Q: What does harmonic transition-state theory on optB88-vdW//rev-vdW-DF2 give for the loss of one F atom from adsorbed MoO₂F₂ to the Mo(110) surface, leaving MoO₂F* and F*, at a NH precoverage of 10.7 per nm² (surface cell area 1.12 nm²) (remark: the same calculation in rev-vdW-DF2 missed its lab check on clean surfaces' barriers; the layer rearranges into a higher form than its reference, and a lower one may exist; the barrier may be too high, as the path starts above the reactants' lowest state; may be too fast, as any rise to the separated fragments isn't counted)?
A: The log10 of the forward rate constant in s⁻¹ at 200 °C is 3.4, the log10 of the forward rate constant in s⁻¹ at 300 °C is 5.1 and the log10 of the forward rate constant in s⁻¹ at 400 °C is 6.3.

Task: estimate the harmonic transition-state theory on RPBE//rev-vdW-DF2 result for the reaction Rh(cod)(Cp)* → Rh(cyclo[CCHCHCHCH])(cod)* + H* on Rh(211) precovered with 11.2 H per nm² (1.78 nm² cell, cod: 1,5-cyclooctadiene) (remark: an adsorbate's ring lies on the surface, and has nearly left its metal; may be too fast, as any rise to the separated fragments isn't counted; the reactant is unbound in this method, so this means little).
Answer: log10 of the forward rate constant in s⁻¹ at 200 °C -5.3, log10 of the forward rate constant in s⁻¹ at 300 °C -2.1 and log10 of the forward rate constant in s⁻¹ at 400 °C 0.1

Q: What does harmonic transition-state theory on rev-vdW-DF2 give for the reaction O₂* → 2 O* on Ru(0001) precovered with 1.3 hfac per nm² (1.59 nm² cell, hfac: hexafluoroacetylacetonate) (remark: this method missed its lab check on clean surfaces' barriers; an adsorbed state may be short-lived; it may split as it lands; no saddle was found on the path)?
A: The log10 of the forward rate constant in s⁻¹ at 200 °C is 12.9, the log10 of the forward rate constant in s⁻¹ at 300 °C is 13.0 and the log10 of the forward rate constant in s⁻¹ at 400 °C is 13.1.